Computed values

When CN3Nb3Ti (space group P4/mmm) is calculated with r2SCAN (remark: doubtful: the k-mesh, or the interpolation on it, may be too coarse), the density of states within about 0.2 eV of the Fermi energy is 0.487 states/eV per atom.